When Fr5AuBr4 (I4/mmm) is calculated with DFT (PBEsol), the formation energy per atom is -1.46 eV/atom.

When neutral Ru on the Al site (8-fold site) in Al3Fe2Ru (P4/mmm, No. 123) (cell size N_atoms = 24) is calculated with PBEsol+DMFT, the maximum PM-phase persistent d-shell moment is 1.130 μB and the largest instantaneous d-electron local moment is 1.993 μB.

We ran PET-OMat-S (machine-learned potential) on ZrTi5Fe4Cu2 (I4/mmm) and found that its volume is 14.0 Å³ per atom.

When In5NAs3Sb (R3m, No. 160) is calculated with DFT (PBEsol), the density of electronic states g(E) within roughly 0.4 eV on either side of the Fermi level is 0.106 states/eV per atom.